Computed values

Q: What does r2SCAN give for V$_{3}$NiN (space group Pm$\bar{3}$m)?
A: The lowest zone-center optical phonon frequency (negative if imaginary) is 149.9 cm⁻¹.

Q: What does PBEsol give for Fe7AlN2 (space group P4/mmm)?
A: The N(E) within ~0.2 eV of E$_{F}$ is 1.043 states/eV per atom, the DOS spin polarization near E$_{F}$ is -21.56 %, the largest atomic spin magnetic moment is 2.970 μB, the spin-orbit-induced magnetic anisotropy energy (positive for an easy axis) is -0.005 meV atom⁻¹, the K$_{MCA}$ (> 0 for an easy axis) is -0.082 MJ/m³ and the element-resolved orbital moment for the most magnetic element is 0.031 μB.